DFT (r2SCAN) run on Sr2In3Sn3 (#47) finished: average partial charge on strontium by Bader partitioning = 1.27 e, average partial charge on indium by Bader partitioning = -0.25 e, average partial charge on tin by Bader partitioning = -0.60 e
r2SCAN+rVV10 shifted to the HSE06 gap run on C14H14N4O6 (#2) finished: refractive index extrapolated to infinite wavelength = 1.83, high-frequency dielectric constant = 3.34, refractive index n (λ = 589 nm) = 1.92, long-wavelength birefringence = 0.541, birefringence Δn at 589 nm = 0.673, direct absorption onset at α = 1 μm⁻¹ = 2.72 eV
DFT (r2SCAN) run on ScTa2Ru (#71) finished: occupation n_3d per Sc atom = 1.8, centroid of the occupied Sc 3d PDOS (E_F = 0) = -1.94 eV, occupation n_5d per Ta atom = 4.0, centroid of the occupied Ta 5d PDOS (E_F = 0) = -1.94 eV, occupation n_4d per Ru atom = 7.4, centroid of the occupied Ru 4d PDOS (E_F = 0) = -2.52 eV
DFT (r2SCAN) run on Y3Pd12In (#123) finished: occupation n_5p per In atom = 1.8, centroid of the occupied In 5p PDOS (E_F = 0) = -3.67 eV